K5NaP2 [P-6m2]
functional: r²SCAN+rVV10
E_hull (compound itself excluded from the hull): 16 meV per atom

FeRhF6 [R-3]
functional: r²SCAN+U
E_hull (compound itself excluded from the hull): 22 meV per atom

Li6Mn2O5 [C2]
functional: r²SCAN
E_hull (compound itself excluded from the hull): 29 meV per atom

FeCo2Ir2 [P63/mmc]
functional: r²SCAN
E_hull (compound itself excluded from the hull): 75 meV per atom
cohesive energy of the solid: 5.69 eV/atom
electronic density of states at the Fermi level N(E_F): 0.61 per eV per atom

CsZnP [P6_3/mmc]
functional: r²SCAN+rVV10
E_hull (compound itself excluded from the hull): -79 meV per atom

Li3TeF [Pm-3m]
functional: r²SCAN+rVV10
E_hull (compound itself excluded from the hull): 69 meV per atom

CoB2O4 [Imm2]
functional: r²SCAN
E_hull (compound itself excluded from the hull): 45 meV per atom

Zr2Tl3Ge2Te2 [I4/mmm]
functional: r²SCAN
E_hull (compound itself excluded from the hull): 38 meV per atom

DyB3O6 [P1]
functional: r²SCAN+rVV10
E_hull (compound itself excluded from the hull): 87 meV per atom

CeTi2Si2C [P4/mmm]
functional: r²SCAN
E_hull (compound itself excluded from the hull): 17 meV per atom
electronic density of states at the Fermi level N(E_F): 0.54 per eV per atom

Rb2Ti2O5 [R32]
functional: r²SCAN
E_hull (compound itself excluded from the hull): 51 meV per atom

Tl2HgGeTe4 [I-42m]
functional: r²SCAN+rVV10
E_hull (compound itself excluded from the hull): -15 meV per atom

C11b TaNi2
functional: GGA-PBE
E_hull (compound itself excluded from the hull): -1 meV per atom

Ti6RhGa [Pm-3]
functional: GGA-PBE
E_hull (compound itself excluded from the hull): 35 meV per atom

Gd2Pt12B5 [P1]
functional: r²SCAN
E_hull (compound itself excluded from the hull): 22 meV per atom

Li2IrO4 [P2/c]
functional: r²SCAN
E_hull (compound itself excluded from the hull): 23 meV per atom